ZrTiSi4 (F222), (110) surface, 8.6 Å film by DFT-PBEsol (remark: doubtful: it includes the strain energy of another functional's geometry) => surface energy 2.22 J/m2
YScInN3 (11-20) (P3m1), 6.7 Å thick by DFT-PBE => surface energy 1.78 J/m2
η-AuSn4 (001) (Ccce), 9.8 Å thick by DFT-PBE => surface energy 0.42 J/m2
WMoN2 (11-20) (P3m1), 7.3 Å thick by PET-MAD-S 1.6 (machine-learned potential) => surface energy 1.45 J/m2
GeO2 (I41/amd), (001) surface, 6.8 Å film by PBE+D3 => surface energy 1.95 J/m2
CuPt-ordered InGaSb2 (11-20) (R3m), 6.6 Å thick by PBE+D3(BJ) (remark: doubtful: it includes the strain energy of another functional's geometry) => surface energy 0.58 J/m2
monoclinic Ga2S3 (010), 9.6 Å thick by MACE-MPA-0 (machine-learned potential) => surface energy 0.42 J/m2
Na2Be2O3 (001) (P2_1/c), 4.9 Å thick by DFT-PBEsol => surface energy 0.84 J/m2
α2-Ti3Ga (0001), 11.5 Å thick by DFT (r2SCAN) => surface energy 2.11 J/m2
PdNiSi2 (Pmm2), (110) surface, 6.8 Å film by DFT-PBEsol => surface energy 1.07 J/m2
CoNiAl2 (110) (P4/mmm), 6.0 Å thick by DFT-PBEsol => surface energy 2.09 J/m2
Al2S3 (0001) (R-3c), 5.4 Å thick by DFT (r2SCAN) (remark: doubtful: it includes the strain energy of another functional's geometry) => surface energy 0.48 J/m2
Ta3Mo2 (010) (Fmmm), 9.2 Å thick by MACE-MPA-0 (machine-learned potential) => surface energy 2.52 J/m2
MgZn2Se3 (Imm2), (010) surface, 12.2 Å film by DFT-PBEsol => surface energy 0.41 J/m2
alpha-Ta2C (P-3m1), (11-20) surface, 7.7 Å film by DFT-PBE (remark: doubtful: it includes the strain energy of another functional's geometry) => surface energy 3.56 J/m2
L12 AlCu3 (Pm-3m), (111) surface, 4.3 Å film by PET-OMat-S (machine-learned potential) => surface energy 1.30 J/m2
Ga2Ge2O7 (001) (C2/c), 13.9 Å thick by SevenNet-l3i5 (machine-learned potential) => surface energy 0.84 J/m2
Ag2InAlSe4 (100) (I-4), 9.0 Å thick by MACE-MPA-0 (machine-learned potential) => surface energy 0.53 J/m2
TiMo2 (010) (Fmmm), 9.1 Å thick by PET-OMAD-S (machine-learned potential) => surface energy 2.53 J/m2
SnGeO4 (110) (I4_1md), 9.4 Å thick by DFT-PBE => surface energy 0.84 J/m2
PbMgSeTe (R3m), (11-20) surface, 8.5 Å film by DFT (r2SCAN) (remark: doubtful: it includes the strain energy of another functional's geometry) => surface energy 0.32 J/m2
ZrTiO4 (010) (P2/c), 11.0 Å thick by rigid-ion Morse (force field) => surface energy 2.83 J/m2
ScInN2 (100) (C2/m), 6.8 Å thick by DFT (LDA) => surface energy 1.16 J/m2
rock salt PbSe (110), 17.4 Å thick by DFT-PBE (remark: doubtful: it includes the strain energy of another functional's geometry) => surface energy 0.31 J/m2
RuIr (P-6m2), (11-20) surface, 5.5 Å film by PET-OMAD-S (machine-learned potential) => surface energy 3.57 J/m2
MgZnO2 (P3m1), (11-20) surface, 8.2 Å film by PET-OMAD-S (machine-learned potential) => surface energy 1.25 J/m2
rock salt NaCl (001) (Fm-3m), 8.4 Å thick by vdW-DF-cx => surface energy 0.30 J/m2; vs experimental value: surface energy = 0.3 J/m² ((001) face, extrapolated to 0 K, cleavage or contact angle)
LaCu2Sn2 (P4/nmm), (100) surface, 6.7 Å film by PBE+D3(BJ) (remark: doubtful: it includes the strain energy of another functional's geometry) => surface energy 1.29 J/m2
Co3Ir (0001) (P6_3/mmc), 8.2 Å thick by r2SCAN+rVV10 (remark: doubtful: it includes the strain energy of another functional's geometry) => surface energy 2.46 J/m2
CsRbPtCl6 (110) (F-43m), 7.4 Å thick by PET-OMat-S (machine-learned potential) => surface energy 0.07 J/m2
MgHf2O5 (001) (Cmcm), 15.5 Å thick by DFT-PBEsol => surface energy 1.84 J/m2
Ga2Al3Sb5 (11-20) (Cm), 8.7 Å thick by PET-MAD-S 1.6 (machine-learned potential) => surface energy 0.63 J/m2